Calculated properties

Within r2SCAN meta-GGA, interstitially incorporated Pt in amorphous Si2N2O (charge state q = +1, lowest-energy site per supercell, averaged over supercells) (remark: this method missed its lab check; a learned potential made the glass; the guest binds to a flaw of the glass in some cells) is found to have a nearest-neighbor distance of Pt of 2.01 Å.
Within HSE06+D3(BJ), the V_O + 2F defect close to the a-Al2O3/1L-MoS2 interface (z = 1.5 Å into amorphous Al2O3, with z = 0 at interface 1) (remark: one site in one model; shallow levels aren't counted) is found to have a thermodynamically stable charge state over the entire 1L-MoS2 band gap of 0.00 e.
Within r2SCAN meta-GGA, Ca/Nb co-doped zinc-blende GaN (25% Ca and 12.5% Nb, as fractions of cation sites) (unstressed, disorder represented by a single Ga30Ca12Nb6N48 quasirandom cell) (remark: not checked against measurements) is found to have a lattice constant a of 4.725 Å.
Within rev-vdW-DF2, the band of the Si-O stretch of OH bonded to In and Si (mixed with the motion of the slab's own bonds; one mode per cell) at the reacting site before the step In-O-H* + HfCl4 → In-O-HfCl3* + HCl (earlier: InMe3 binds at O-H and loses Me as CH4, then H2O replaces the grafted group's Me with OH, releasing CH4 (twice)) on α-cristobalite SiO2(101) with 4.9 single silanols per nm² (1.6 nm² cell) is found to have a ⟨d⟩ of the stretching bonds of 1.694 Å.
a free-standing (011) film of 5 cation layers cut from polar orthorhombic (Pmn21) HfO2 (indexed on a 3.4 × 5.1 × 3.8 Å cell, with 2 × (O replaced by NH) on each face per 43 Å² cell) was studied in r²SCAN+rVV10 (remark: not checked against measurements; it may have no barrier to the lower form; only metastable), where its avg. N bond length (N CN = 3, negative polar face) equals 2.11 Å, its average Bader charge of N bonded to 3 cations at the negative polar face equals -1.68 e, its avg. NH2–cation bond length (CN 2, negative polar face) equals 2.26 Å, its ⟨q_Bader⟩ for NH2 coordinated by 2 cations on the negative polar face equals -0.61 e, its avg. O bond length (O CN = 2, negative polar face) equals 1.96 Å and its average Bader charge of O bonded to 2 cations at the negative polar face equals -1.24 e.
hydrolytic cleavage of the indium–phosphorus bond of the InP model compound In(OH)2(H2O)-PH2 by H3O⁺ in aqueous acid (no additional explicit waters, 1 M etchant, hydrolysis path) was studied in DLPNO-CCSD(T)/CBS//B3LYP-D4 plus ωB97M-V/SMD solvation (remark: this method missed its lab check; in ωB97M-V/SMD it lies below a neighboring minimum, so is no barrier from that side; includes the metal's uptake of water; the metal may hold too few waters; with so few waters the separated reactants lie too high, so the etchant seems too reactive), where its ΔG‡(TS2) with respect to the separated reactants for In–P bond scission at 25 °C equals -26.5 kJ mol⁻¹.
Within r2SCAN meta-GGA, a Ga atom (bonded to 5 O; to 4 O without the defect; 2.37 Å from the defect) at interstitial H (charge -1; as a hydroxyl; nearest metals Ga at 2.4 Å, Ga at 2.7 Å, In at 2.7 Å, Ga at 2.8 Å and In at 3.2 Å) in amorphous In-Ga mixed oxide with a molar In-to-Ga ratio of 1:5 (remark: such values missed their lab check; a learned potential made the glass; it may ionize in a larger cell; metals trap two of the electrons, and in HSE06 such forms are almost never as stable as charge +1; the sign means little, as η is near 1) is found to have a NQCC C_Q for Ga-71 of 16.7 MHz and a η (EFG) of 0.94.
near-interface oxygen vacancy in a-HfO2/a-In2O3 (a-HfO2 side, 5.4 Å from interface 1, site with 2 Hf nearest neighbors) was studied in HSE06 hybrid DFT (remark: one site in one model; one charge is only metastable; a nearby site is lower; a lower state of another sort isn't counted; not converged with the cell's size; a lower structure may be missing; this method missed its lab check; includes rebonding), where its optical (vertical) transition level ε_opt(+1→+2) with respect to the valence band maximum of amorphous In2O3 equals 0.93 eV, its E_relax after vertical transition (+1 → +2) equals 2.75 eV and its offset ΔQ of the potential energy minima in the configuration coordinate diagram, +2/+1 equals 21.3 amu^½ Å.